DFT results

We ran DFT (PBEsol) on Ni2AuGa in Fm-3m and found that its V/N is 12.8 Å³/atom. We ran DD-RSH-CAM on Rb2AcYTe4 in P2/m and found that its calculated band gap is 2.73 eV. We ran optB86b-vdW on Y3AlN4 in R3m and found that its calculated minimum direct band gap is 2.253 eV. When BaLaCu4 in P6/mmm is calculated with AM05 (remark: doubtful), the DOS near E_F (about ±0.2 eV) is 0.544 states/eV per atom. We ran DFT (r2SCAN) on Sc2InAl2N5 in I4mm and found that its directionally averaged hole effective mass (harmonic mean) is 0.559 m0. When Ba2Ag5BiS6 in C2/m is calculated with DFT (r2SCAN), the directionally averaged hole effective mass (harmonic mean) is 1.183 m0. When Mg2RhAl2In in C2/m is calculated with DFT (r2SCAN), the calculated density is 4.909 g/cm3, the mean nearest-neighbour (NN) spacing is 2.750 angstrom, the a is 8.965 angstrom, the lattice parameter b is 5.274 angstrom, the cell length c is 5.391 angstrom and the lattice parameter β (conventional cell) is 121.8 degrees. When magnesium indium selenide (MgIn2Se4) in I-42m (+1.6% biaxial strain parallel to (110)) is calculated with hybrid DFT (HSE06), the calculated minimum direct band gap is 1.892 eV, the energy relative to the unstrained structure is 3.072 meV per atom and the avg. in-plane stress (+ = tension) is 1.041 GPa.